{"formula": "hydroxylated β-Ga2O3(010), with 5.8 terminal OH and 5.8 bridging OH per nm²", "case": "surface Ga atom (bonded to 5 O; 1.6 Å below the adsorbate-free surface's top heavy atom) beside the adsorbed product of the step O-H* + Si2Cl6 → O-Si(SiCl3)Cl2* + HCl (SiCl3 = trichlorosilyl), coverage 0.73 per nm²", "xc": "r2SCAN on r2SCAN+rVV10 geometries", "remark": "the product may have lower forms", "ground-state q_Bader(Ga) [e]": 1.95, "net Bader charge of the core-ionized gallium atom, core-hole charge included [e]": 2.35}
{"formula": "the reaction Si2H6* → SiH3SiH2* + H* on Co/Si-terminated CoSi(100) precovered with 0.6 iPr-dad per nm²", "case": "1.56 nm² cell, iPr-dad: 1,4-diisopropyl-1,4-diazabutadiene", "xc": "r2SCAN+rVV10//rev-vdW-DF2", "remark": "the same calculation in rev-vdW-DF2 missed its lab check on clean surfaces' barriers; the slab's lower magnetic state isn't used; the clean surface's value is doubtful; the clean surface's cell may differ in width", "ΔE_TS relative to the clean surface (gas-phase reference for both) [eV]": -0.01}
{"formula": "hexafluorobutadiene adsorbed on fluorinated bixbyite In2O3(111), with 3.4 bridging F per nm²", "case": "coverage 0.56 per nm², intact", "xc": "RPBE-D3//r2SCAN+rVV10", "remark": "not checked against measurements; electrons probably enter the slab's conduction band, so it's sensitive to the cell and method; a lower structure may have been missed; a bond of the surface opens", "adsorption energy, defined as E(adsorbate/surface) − E(surface) − E(free adsorbate) [eV]": -1.22}
{"formula": "reaction Ru(acac)2(CO)2* → Ru(CH3C(O)CHC(CH2)O)(acac)(CO)2* + H* on Ru(10-11)", "case": "acac: acetylacetonate", "xc": "rev-vdW-DF2", "remark": "close to its periodic image, so may depend on the cell's size", "d(C–H) at the transition state for the bond being cleaved [Å]": 1.45, "ν‡ (magnitude of the imaginary frequency, fixed slab) [cm-1]": 798, "total net Bader charge of the adsorbed species in the TS geometry [e]": -1.72, "ZPVE correction to the forward barrier height [eV]": -0.08}
{"formula": "substitutional Ge on the Hf site in amorphous Hf41Si11N48", "case": "mean over sites", "xc": "r²SCAN", "remark": "not checked against measurements; a learned potential made the glass", "E_sub (vs. bulk Ge and bulk Hf) [eV]": 3.82}
{"formula": "dititanium nitride", "sg": "#136", "case": "V_Ti–B complex, B next to 1 N", "xc": "r²SCAN", "remark": "rough, from a coarse k-mesh", "relaxation volume ΔV_rel [Å^3]": -2.6}
{"formula": "pristine Ni(111)", "case": "ordered monolayer of the amine C4H11N (R-NH2 → RNH2*, R = butyl), 3.85 molecules per nm², 1 per cell", "xc": "rev-vdW-DF2", "remark": "this kind of calculation missed its lab check", "ML thickness (top atom of uncoated substrate to top atom of film, leaving out H) [Å]": 6.6}
{"formula": "Si3H8 on Si-terminated TaSi2(10-12) with 11.8 preadsorbed Si atoms per nm²", "case": "1.53 nm² cell", "xc": "rev-vdW-DF2", "remark": "this method missed its lab check on clean surfaces", "energy of adsorption (negative = exothermic) [eV]": -0.66}